First-principles data

crystal  method  net Bader charge on the adsorbate [e]  work function change on adsorption (one adsorbate per 1.02 nm²) [eV]  highest harmonic wavenumber of the adsorbate [cm-1]
adsorbed CH₃C(C)CHC(CH)CH₃ on Ru(0001)  rev-vdW-DF2  -0.89  -0.96  3022